Computed values

Calculations on monoclinic K2PbSSe (P21/m) with DFT (PBEsol) yield a directionally averaged hole effective mass (harmonic mean) of 0.779 m_0, an arithmetic mean of the Voigt and Reuss shear moduli of 6.78 GPa, a Hill Young's modulus E_H of 17.70 GPa, a Poisson's ratio (Hill) of 0.305, a longitudinal sound velocity v_l (polycrystalline) of 2.550 km/s and a transverse elastic wave velocity in the polycrystal of 1.351 km/s.
With DFT (r2SCAN), we obtain for K3RbSr4Bi4 (I4mm) (remark: doubtful) a directionally averaged hole effective mass (harmonic mean) of 0.985 m_0.
Calculations on rhombohedral BaMgSe2 (R3m) with DFT (r2SCAN) yield a directionally averaged hole effective mass (harmonic mean) of 0.393 m_0.
With DFT (PBEsol), we obtain for rhombohedral Pb3Zn2Se2Te3 (R3m) (remark: doubtful: the gap is so narrow that the bands may be inverted) a directionally averaged hole effective mass (harmonic mean) of 0.322 m_0.